Relaxed structures from a DFT study of the reaction O-H* + Ti(OiPr)4 → O-Ti(OiPr)3* + iPrOH (first ligand exchange) on hydroxylated wurtzite ZnO(0001), with 5.6 bridging OH per nm²

They can include metastable forms and reference structures, such as a clean host or a free molecule. Learned potentials proposed many of the starting structures, and made any amorphous part.

A slab (C9H32O57TiZn48), relaxed in r2SCAN+rVV10 with the first 54 atoms held:
147
Lattice="11.174 0 0 -5.587 9.677 0 0 0 30" pbc="T T F"
H 0.863 1.576 6
H 6.45 1.576 6
H 0.863 4.802 6
H 6.45 4.801 6
H 0.863 8.027 6
H 6.45 8.027 6
O 0.86 1.577 6.964
O 6.447 1.577 6.964
O 3.672 3.197 6.997
O 9.259 3.197 6.997
O 0.86 4.803 6.964
O 6.447 4.803 6.964
O -1.915 6.423 6.997
O 3.672 6.423 6.997
O 0.86 8.028 6.964
O 6.447 8.029 6.964
O -1.915 9.648 6.997
O 3.672 9.649 6.997
Zn 4.475 1.585 7.592
Zn 10.062 1.585 7.592
Zn 1.898 3.19 7.625
Zn 7.486 3.19 7.625
Zn -1.112 4.81 7.592
Zn 4.475 4.81 7.592
Zn -3.689 6.416 7.625
Zn 1.899 6.416 7.625
Zn -1.112 8.036 7.592
Zn 4.475 8.036 7.592
Zn -3.689 9.642 7.625
Zn 1.898 9.642 7.625
O 4.606 1.587 9.586
O 10.193 1.587 9.586
O 1.751 3.179 9.559
O 7.339 3.179 9.559
O -0.981 4.812 9.586
O 4.606 4.812 9.586
O 1.752 6.405 9.559
O 7.339 6.405 9.559
O -0.981 8.038 9.586
O 4.606 8.038 9.586
O -3.836 9.63 9.559
O 1.751 9.63 9.559
Zn 3.638 3.2 10.166
Zn 9.225 3.2 10.166
Zn -1.949 6.425 10.166
Zn 3.638 6.425 10.166
Zn -1.949 9.651 10.166
Zn 3.638 9.651 10.166
Zn 0.864 1.565 10.272
Zn 6.451 1.565 10.272
Zn 0.864 4.791 10.272
Zn 6.451 4.79 10.272
Zn 0.864 8.016 10.272
Zn 6.451 8.016 10.272
O 3.62 3.15 12.136
O 9.198 3.216 12.121
O -1.998 6.448 12.133
O 3.573 6.402 12.135
O -1.99 9.618 12.134
O 3.595 9.656 12.128
O 0.878 1.57 12.212
O 6.465 1.604 12.241
O 0.903 4.781 12.234
O 6.458 4.821 12.215
O 0.888 8.025 12.249
O 6.436 8.022 12.212
Zn 4.554 1.532 12.749
Zn 10.149 1.594 12.694
Zn -1.022 4.839 12.68
Zn 4.551 4.791 12.695
Zn 4.536 8.023 12.699
Zn -1.024 8.032 12.783
Zn 1.81 3.152 12.92
Zn 7.394 3.235 12.902
Zn 7.359 6.431 12.935
Zn -3.813 9.624 12.912
Zn 1.789 9.661 12.911
Zn 1.775 6.4 12.956
O 10.117 1.636 14.621
O 4.503 4.746 14.622
O -1.007 4.901 14.603
O 4.431 8.014 14.625
O 4.568 1.43 14.703
O -0.973 8.028 14.725
O 7.396 0.076 14.923
O 1.862 3.087 14.92
O 7.45 3.317 14.896
O 7.321 6.451 14.909
O -3.865 9.608 14.864
O 1.748 6.353 15.006
Zn 9.323 0.009 15.317
Zn 3.764 3.099 15.341
Zn -1.823 3.283 15.328
Zn 6.38 1.732 15.387
Zn 0.747 4.665 15.439
Zn -1.955 6.436 15.371
Zn 3.68 6.364 15.352
Zn -1.985 9.56 15.444
Zn 0.836 8.08 15.477
Zn 0.696 1.533 15.551
Zn 6.255 4.853 15.576
Zn 6.214 8.029 15.552
O 5.391 3.117 16.66
O -0.239 3.282 16.656
O 5.219 6.381 16.678
O 5.324 9.657 16.677
O -1.327 6.298 17.193
H 7.211 0.613 17.332
O 0.558 8.532 17.373
O -1.992 9.221 17.367
H 5.328 3.02 17.615
H -0.369 3.548 17.572
H 1.564 5.682 17.628
H 5.122 6.373 17.634
H 5.169 9.634 17.626
H 3.163 8.35 17.774
H -2.856 9.34 17.773
H -3.976 7.301 18.003
C 1.344 9.495 18.052
Ti -1.019 7.578 18.296
H 2.091 4.245 18.549
C 1.827 5.304 18.623
C 2.627 8.868 18.577
H 5.204 0.89 18.784
H 7.967 5.11 18.787
H 2.706 5.858 18.964
H 3.286 9.632 19.003
C -3.803 7.158 19.089
C 6.135 0.474 19.172
H 6.24 5.287 19.172
H -0.162 4.832 19.277
C 7.245 5.667 19.388
O -2.515 7.599 19.422
H 2.381 8.14 19.351
O 0.186 6.837 19.513
H 6.718 1.271 19.64
C 0.652 5.517 19.581
H 5.315 7.683 19.588
H -4.718 9.044 19.619
C 6.336 7.981 19.845
H 0.312 9.419 19.952
H 7.459 5.491 20.444
H 6.471 7.852 20.921
C 1.039 5.192 21.016
H 1.408 4.168 21.106
H 1.826 5.875 21.347
H 0.179 5.317 21.674

A slab (C9H32O57TiZn48), relaxed in r2SCAN+rVV10 with the first 54 atoms held:
147
Lattice="11.174 0 0 -5.587 9.677 0 0 0 30" pbc="T T F"
H 0.863 1.576 6
H 6.45 1.576 6
H 0.863 4.802 6
H 6.45 4.801 6
H 0.863 8.027 6
H 6.45 8.027 6
O 0.86 1.577 6.964
O 6.447 1.577 6.964
O 3.672 3.197 6.997
O 9.259 3.197 6.997
O 0.86 4.803 6.964
O 6.447 4.803 6.964
O -1.915 6.423 6.997
O 3.672 6.423 6.997
O 0.86 8.028 6.964
O 6.447 8.029 6.964
O -1.915 9.648 6.997
O 3.672 9.649 6.997
Zn 4.475 1.585 7.592
Zn 10.062 1.585 7.592
Zn 1.898 3.19 7.625
Zn 7.486 3.19 7.625
Zn -1.112 4.81 7.592
Zn 4.475 4.81 7.592
Zn -3.689 6.416 7.625
Zn 1.899 6.416 7.625
Zn -1.112 8.036 7.592
Zn 4.475 8.036 7.592
Zn -3.689 9.642 7.625
Zn 1.898 9.642 7.625
O 4.606 1.587 9.586
O 10.193 1.587 9.586
O 1.751 3.179 9.559
O 7.339 3.179 9.559
O -0.981 4.812 9.586
O 4.606 4.812 9.586
O 1.752 6.405 9.559
O 7.339 6.405 9.559
O -0.981 8.038 9.586
O 4.606 8.038 9.586
O -3.836 9.63 9.559
O 1.751 9.63 9.559
Zn 3.638 3.2 10.166
Zn 9.225 3.2 10.166
Zn -1.949 6.425 10.166
Zn 3.638 6.425 10.166
Zn -1.949 9.651 10.166
Zn 3.638 9.651 10.166
Zn 0.864 1.565 10.272
Zn 6.451 1.565 10.272
Zn 0.864 4.791 10.272
Zn 6.451 4.79 10.272
Zn 0.864 8.016 10.272
Zn 6.451 8.016 10.272
O 3.622 3.156 12.13
O 9.204 3.224 12.127
O -1.993 6.449 12.133
O 3.575 6.403 12.139
O -1.991 9.615 12.132
O 3.585 9.655 12.134
O 0.873 1.569 12.212
O 6.481 1.598 12.24
O 0.901 4.783 12.24
O 6.455 4.811 12.211
O 6.427 8.031 12.207
O 0.889 8.023 12.257
Zn 4.562 1.535 12.718
Zn 10.143 1.592 12.694
Zn -1.021 4.845 12.698
Zn 4.551 4.792 12.7
Zn 4.532 8.027 12.707
Zn -1.024 8.034 12.788
Zn 1.814 3.149 12.907
Zn 7.397 3.233 12.905
Zn 7.353 6.433 12.904
Zn -3.815 9.625 12.911
Zn 1.785 9.654 12.936
Zn 1.78 6.401 12.961
O 10.104 1.632 14.623
O 4.511 4.742 14.629
O -1 4.922 14.632
O 4.428 8.017 14.636
O 4.588 1.438 14.658
O -0.982 8.031 14.734
O 1.876 3.077 14.902
O 7.457 3.316 14.902
O 7.296 6.457 14.858
O -3.865 9.609 14.864
O 7.376 0.052 14.966
O 1.765 6.343 15.022
Zn 9.312 0.008 15.335
Zn 3.777 3.085 15.33
Zn -1.813 3.288 15.326
Zn 6.379 1.728 15.394
Zn 0.776 4.655 15.416
Zn -1.992 6.448 15.363
Zn 3.707 6.36 15.357
Zn -1.98 9.59 15.415
Zn 0.812 8.047 15.51
Zn 6.222 8.029 15.549
Zn 0.691 1.534 15.551
Zn 6.274 4.857 15.564
O -0.197 3.28 16.642
O 5.389 3.077 16.658
O 5.28 6.37 16.685
O 5.312 9.664 16.677
O -1.724 6.447 17.257
H 7.271 0.339 17.42
O 0.514 8.322 17.445
O -1.873 9.523 17.355
H 5.28 2.911 17.599
H -0.32 3.457 17.58
H 5.202 6.346 17.643
H 3.166 8.043 17.61
H 5.206 9.647 17.632
H -2.728 9.651 17.783
C 1.406 9.204 18.119
Ti -1.263 7.739 18.296
C 2.668 8.446 18.498
H 0.828 5.49 18.719
H 5.889 7.864 18.824
H -1.486 4.571 18.902
H 5.408 0.672 19.038
H 3.377 9.091 19.024
H 2.405 7.612 19.151
C 6.334 0.171 19.331
O -2.774 8.209 19.326
H -3.496 6.3 19.595
H -0.298 3.488 19.701
C -0.778 4.473 19.729
C 0.256 5.593 19.664
O -0.388 6.84 19.682
H 7.003 0.912 19.774
C 6.132 7.758 19.884
C -3.593 7.308 20.034
H 0.52 9.096 20.09
H 5.437 7.049 20.342
H 5.995 8.732 20.363
H -1.337 4.544 20.665
H 1.771 4.558 20.823
C 1.227 5.505 20.833
H 1.95 6.321 20.803
C -3.169 7.249 21.494
H -2.117 6.971 21.56
H 0.676 5.58 21.773
H 7.406 6.522 22.049
H -3.298 8.231 21.955

A slab (C9H32O57TiZn48), relaxed in r2SCAN+rVV10 with the first 54 atoms held:
147
Lattice="11.174 0 0 -5.587 9.677 0 0 0 30" pbc="T T F"
H 0.863 1.576 6
H 6.45 1.576 6
H 0.863 4.802 6
H 6.45 4.801 6
H 0.863 8.027 6
H 6.45 8.027 6
O 0.86 1.577 6.964
O 6.447 1.577 6.964
O 3.672 3.197 6.997
O 9.259 3.197 6.997
O 0.86 4.803 6.964
O 6.447 4.803 6.964
O -1.915 6.423 6.997
O 3.672 6.423 6.997
O 0.86 8.028 6.964
O 6.447 8.029 6.964
O -1.915 9.648 6.997
O 3.672 9.649 6.997
Zn 4.475 1.585 7.592
Zn 10.062 1.585 7.592
Zn 1.898 3.19 7.625
Zn 7.486 3.19 7.625
Zn -1.112 4.81 7.592
Zn 4.475 4.81 7.592
Zn -3.689 6.416 7.625
Zn 1.899 6.416 7.625
Zn -1.112 8.036 7.592
Zn 4.475 8.036 7.592
Zn -3.689 9.642 7.625
Zn 1.898 9.642 7.625
O 4.606 1.587 9.586
O 10.193 1.587 9.586
O 1.751 3.179 9.559
O 7.339 3.179 9.559
O -0.981 4.812 9.586
O 4.606 4.812 9.586
O 1.752 6.405 9.559
O 7.339 6.405 9.559
O -0.981 8.038 9.586
O 4.606 8.038 9.586
O -3.836 9.63 9.559
O 1.751 9.63 9.559
Zn 3.638 3.2 10.166
Zn 9.225 3.2 10.166
Zn -1.949 6.425 10.166
Zn 3.638 6.425 10.166
Zn -1.949 9.651 10.166
Zn 3.638 9.651 10.166
Zn 0.864 1.565 10.272
Zn 6.451 1.565 10.272
Zn 0.864 4.791 10.272
Zn 6.451 4.79 10.272
Zn 0.864 8.016 10.272
Zn 6.451 8.016 10.272
O 3.622 3.155 12.132
O 9.203 3.224 12.125
O -1.993 6.447 12.132
O 3.576 6.403 12.138
O -1.994 9.615 12.134
O 3.586 9.655 12.131
O 0.875 1.567 12.213
O 6.475 1.6 12.24
O 0.9 4.782 12.239
O 6.454 4.812 12.211
O 6.429 8.032 12.209
O 0.889 8.022 12.255
Zn 4.559 1.533 12.727
Zn 10.144 1.593 12.69
Zn -1.021 4.844 12.699
Zn 4.551 4.793 12.701
Zn 4.533 8.028 12.706
Zn -1.025 8.033 12.785
Zn 1.813 3.148 12.908
Zn 7.396 3.233 12.903
Zn 7.355 6.433 12.905
Zn -3.815 9.624 12.922
Zn 1.785 9.656 12.928
Zn 1.781 6.399 12.958
O 10.104 1.636 14.617
O 4.511 4.746 14.63
O -1.001 4.922 14.633
O 4.426 8.022 14.634
O 4.579 1.435 14.671
O -0.981 8.027 14.729
O 1.873 3.077 14.904
O 7.456 3.315 14.899
O 7.301 6.456 14.859
O -3.866 9.608 14.878
O 7.375 0.06 14.952
O 1.767 6.34 15.015
Zn 9.305 0.013 15.333
Zn 3.775 3.089 15.329
Zn -1.815 3.288 15.324
Zn 6.377 1.729 15.393
Zn 0.775 4.655 15.418
Zn -1.989 6.449 15.367
Zn 3.707 6.365 15.356
Zn -1.976 9.576 15.429
Zn 0.819 8.049 15.491
Zn 0.683 1.534 15.554
Zn 6.275 4.859 15.562
Zn 6.217 8.028 15.552
O -0.202 3.278 16.643
O 10.872 0.001 16.679
O 5.393 3.087 16.657
O 5.287 6.385 16.68
O -1.704 6.441 17.26
H 7.394 0.287 17.416
O 0.541 8.344 17.411
O -1.88 9.426 17.367
H 5.301 2.949 17.605
H -0.328 3.457 17.581
H 5.233 6.375 17.64
H 5.171 9.67 17.633
H 3.174 7.916 17.654
H 2.882 0.009 17.788
C 1.464 9.17 18.107
H -4.188 8.129 18.217
Ti -1.174 7.663 18.345
C 2.67 8.344 18.527
H 0.859 5.228 18.636
H -1.535 4.594 18.947
H 5.496 0.715 18.971
H 3.395 8.954 19.074
H 2.334 7.532 19.172
C 6.388 0.175 19.296
H 6.945 5.938 19.328
C -3.97 8.078 19.303
H 1.497 0.559 19.532
O -2.591 8.019 19.513
C 0.348 5.433 19.599
O -0.132 6.749 19.591
H 5.458 6.846 19.724
H 7.076 0.883 19.763
H -0.456 3.413 19.757
C -0.811 4.45 19.753
C 6.547 6.814 19.845
H 5.555 9.392 19.862
C -4.531 9.334 19.965
H 0.517 9.115 20.053
H 2.198 5.944 20.612
H 1.746 4.237 20.749
H -1.32 4.636 20.702
C 1.357 5.259 20.726
H 6.766 6.712 20.91
H -4.291 9.324 21.03
H 0.876 5.47 21.683

A slab (C9H32O57TiZn48), relaxed in r2SCAN+rVV10 with the first 54 atoms held:
147
Lattice="11.174 0 0 -5.587 9.677 0 0 0 30" pbc="T T F"
H 0.863 1.576 6
H 6.45 1.576 6
H 0.863 4.802 6
H 6.45 4.802 6
H 0.863 8.027 6
H 6.45 8.027 6
O 0.86 1.577 6.964
O 6.447 1.577 6.964
O 3.672 3.197 6.997
O 9.259 3.197 6.997
O 0.86 4.803 6.964
O 6.447 4.803 6.964
O -1.915 6.423 6.997
O 3.672 6.423 6.997
O 0.86 8.028 6.964
O 6.447 8.029 6.964
O -1.915 9.648 6.997
O 3.672 9.648 6.997
Zn 4.475 1.585 7.592
Zn 10.062 1.585 7.592
Zn 1.898 3.19 7.626
Zn 7.486 3.19 7.626
Zn -1.112 4.81 7.592
Zn 4.475 4.81 7.592
Zn -3.688 6.416 7.626
Zn 1.898 6.416 7.626
Zn -1.112 8.036 7.592
Zn 4.475 8.036 7.592
Zn -3.688 9.642 7.626
Zn 1.898 9.642 7.626
O 4.606 1.587 9.586
O 10.193 1.587 9.586
O 1.752 3.179 9.559
O 7.339 3.179 9.559
O -0.981 4.812 9.586
O 4.606 4.812 9.586
O 1.752 6.405 9.559
O 7.339 6.405 9.559
O -0.981 8.038 9.586
O 4.606 8.038 9.586
O -3.836 9.63 9.559
O 1.752 9.63 9.559
Zn 3.638 3.2 10.166
Zn 9.225 3.2 10.166
Zn -1.949 6.425 10.166
Zn 3.638 6.425 10.166
Zn -1.949 9.651 10.166
Zn 3.638 9.651 10.166
Zn 0.864 1.565 10.272
Zn 6.451 1.565 10.272
Zn 0.864 4.791 10.272
Zn 6.451 4.79 10.272
Zn 0.864 8.016 10.272
Zn 6.451 8.016 10.272
O 3.617 3.162 12.125
O 9.208 3.229 12.13
O -1.992 6.448 12.132
O 3.584 6.405 12.133
O -1.99 9.613 12.13
O 3.575 9.659 12.138
O 0.868 1.565 12.211
O 6.488 1.593 12.239
O 0.892 4.777 12.239
O 6.459 4.807 12.212
O 6.426 8.022 12.206
O 0.89 8.029 12.256
Zn 4.566 1.541 12.698
Zn 10.139 1.593 12.701
Zn -1.026 4.85 12.72
Zn 4.556 4.793 12.697
Zn 4.531 8.035 12.707
Zn -1.022 8.029 12.788
Zn 1.811 3.143 12.905
Zn 7.4 3.228 12.91
Zn 1.785 6.397 12.937
Zn 7.357 6.429 12.911
Zn -3.819 9.619 12.901
Zn 1.781 9.654 12.96
O 4.587 1.461 14.629
O 10.098 1.638 14.629
O 4.516 4.748 14.626
O 4.424 8.038 14.635
O -1.003 4.941 14.661
O -0.979 8.027 14.734
O 1.87 3.063 14.901
O 7.46 3.304 14.905
O 7.304 6.449 14.864
O -3.87 9.598 14.852
O 7.351 0.038 15.019
O 1.787 6.324 14.967
Zn 3.774 3.091 15.331
Zn -1.812 3.293 15.335
Zn 3.722 6.372 15.339
Zn 9.293 0.019 15.358
Zn 6.361 1.724 15.418
Zn 0.79 4.649 15.397
Zn -1.984 6.471 15.409
Zn -1.988 9.611 15.366
Zn 0.815 8.01 15.508
Zn 0.69 1.518 15.557
Zn 6.277 4.849 15.553
Zn 6.22 8.032 15.552
O 5.386 3.093 16.648
O 10.876 0 16.672
O -0.197 3.3 16.66
O 5.306 6.393 16.681
O -1.874 6.572 17.348
O -1.698 9.629 17.257
H 1.779 6.112 17.427
O 0.541 7.755 17.448
H 10.843 0.013 17.633
H 5.257 2.905 17.583
H -0.297 3.445 17.605
H 5.203 6.416 17.637
H 3.185 8.126 17.66
H -2.712 6.415 17.799
C 1.457 6.903 18.13
Ti -1.238 8.332 18.296
C 2.681 7.709 18.538
H 6.416 0.932 18.783
H 4.075 1.798 18.912
H 1.58 0.406 18.964
H -0.104 5.696 19.003
H 3.399 7.091 19.084
H 2.37 8.533 19.181
C 0.8 6.22 19.321
H 5.964 8.824 19.341
O -2.71 7.842 19.374
C 5.82 0.808 19.709
H 5.225 2.902 19.735
O -0.384 9.224 19.696
C 4.763 1.908 19.753
H 1.484 5.495 19.766
C -4.431 9.469 19.764
H 0.535 6.953 20.087
C -3.345 8.591 20.378
H 0.696 0.444 20.511
H 4.187 1.827 20.678
H 7.5 0.107 20.887
C 6.754 0.903 20.907
H 7.273 1.864 20.925
H -2.599 9.241 20.862
H 6.511 6.988 20.958
C -3.92 7.645 21.421
H 6.177 0.8 21.829
H -3.13 7.023 21.843
H -4.403 8.195 22.232

A slab (C9H32O57TiZn48), relaxed in r2SCAN+rVV10 with the first 54 atoms held:
147
Lattice="11.174 0 0 -5.587 9.677 0 0 0 30" pbc="T T F"
H 0.863 1.576 6
H 6.45 1.576 6
H 0.863 4.802 6
H 6.45 4.801 6
H 0.863 8.027 6
H 6.45 8.027 6
O 0.86 1.577 6.964
O 6.447 1.577 6.964
O 3.672 3.197 6.997
O 9.259 3.197 6.997
O 0.86 4.803 6.964
O 6.447 4.803 6.964
O -1.915 6.423 6.997
O 3.672 6.423 6.997
O 0.86 8.028 6.964
O 6.447 8.029 6.964
O -1.915 9.648 6.997
O 3.672 9.649 6.997
Zn 4.475 1.585 7.592
Zn 10.062 1.585 7.592
Zn 1.898 3.19 7.625
Zn 7.486 3.19 7.625
Zn -1.112 4.81 7.592
Zn 4.475 4.81 7.592
Zn -3.689 6.416 7.625
Zn 1.899 6.416 7.625
Zn -1.112 8.036 7.592
Zn 4.475 8.036 7.592
Zn -3.689 9.642 7.625
Zn 1.898 9.642 7.625
O 4.606 1.587 9.586
O 10.193 1.587 9.586
O 1.751 3.179 9.559
O 7.339 3.179 9.559
O -0.981 4.812 9.586
O 4.606 4.812 9.586
O 1.752 6.405 9.559
O 7.339 6.405 9.559
O -0.981 8.038 9.586
O 4.606 8.038 9.586
O -3.836 9.63 9.559
O 1.751 9.63 9.559
Zn 3.638 3.2 10.166
Zn 9.225 3.2 10.166
Zn -1.949 6.425 10.166
Zn 3.638 6.425 10.166
Zn -1.949 9.651 10.166
Zn 3.638 9.651 10.166
Zn 0.864 1.565 10.272
Zn 6.451 1.565 10.272
Zn 0.864 4.791 10.272
Zn 6.451 4.79 10.272
Zn 0.864 8.016 10.272
Zn 6.451 8.016 10.272
O 3.616 3.162 12.126
O 9.207 3.23 12.13
O 3.589 6.41 12.13
O -1.991 6.45 12.133
O -1.993 9.614 12.134
O 3.575 9.662 12.137
O 0.869 1.559 12.213
O 6.485 1.594 12.24
O 0.889 4.774 12.237
O 6.462 4.807 12.211
O 6.429 8.025 12.209
O 0.889 8.029 12.254
Zn 4.564 1.541 12.705
Zn 10.139 1.594 12.702
Zn 4.558 4.794 12.691
Zn -1.028 4.851 12.722
Zn 4.533 8.04 12.707
Zn -1.023 8.032 12.792
Zn 1.808 3.141 12.902
Zn 7.399 3.227 12.911
Zn 1.787 6.394 12.922
Zn 7.359 6.429 12.912
Zn -3.817 9.619 12.915
Zn 1.78 9.655 12.958
O 4.579 1.463 14.638
O 10.096 1.642 14.629
O 4.517 4.755 14.617
O 4.426 8.051 14.635
O -1.008 4.944 14.663
O -0.973 8.033 14.737
O 1.863 3.062 14.898
O 7.458 3.303 14.907
O 1.796 6.312 14.944
O 7.307 6.447 14.865
O -3.869 9.597 14.874
O 7.348 0.038 15.013
Zn 3.763 3.102 15.325
Zn -1.815 3.295 15.338
Zn 3.727 6.379 15.328
Zn 9.286 0.027 15.367
Zn 6.356 1.731 15.417
Zn 0.786 4.65 15.389
Zn -1.983 6.477 15.417
Zn -1.983 9.609 15.391
Zn 0.833 7.994 15.485
Zn 0.684 1.521 15.563
Zn 6.273 4.851 15.553
Zn 6.219 8.029 15.552
O 5.363 3.131 16.634
O 10.854 0.015 16.691
O -0.202 3.304 16.662
O 5.306 6.411 16.678
O -1.84 6.614 17.344
O -1.664 9.616 17.28
H 1.802 6.001 17.383
O 0.615 7.679 17.423
H 10.769 0.058 17.648
H 5.256 2.929 17.57
H -0.302 3.455 17.606
H 5.186 6.446 17.632
H 7.079 0.678 17.722
H -2.668 6.483 17.821
H 3.218 8.025 17.839
C 1.469 6.767 18.109
Ti -1.095 8.353 18.303
H 7.362 2.263 18.499
C 2.695 7.492 18.64
C 7.144 1.206 18.681
H -0.171 5.563 18.839
H 5.039 1.575 18.913
H 6.257 8.454 18.898
H 3.393 6.786 19.101
H 7.98 0.776 19.238
C 0.722 6.054 19.228
H 2.386 8.215 19.396
C 5.838 1.038 19.46
O -2.467 7.855 19.486
O -0.119 9.366 19.546
H 1.366 5.307 19.698
H 2.542 0.127 19.833
H 0.423 6.765 20.006
C -4.714 8.466 19.973
C -3.242 8.785 20.208
H 6.227 7.476 20.374
H 5.805 9.198 20.454
H 6.222 2.69 20.815
C 5.948 1.632 20.856
H 6.711 1.098 21.428
H 4.997 1.538 21.382
C -2.868 8.727 21.68
H -1.805 8.939 21.797
H -3.068 7.727 22.071
H -3.441 9.451 22.265
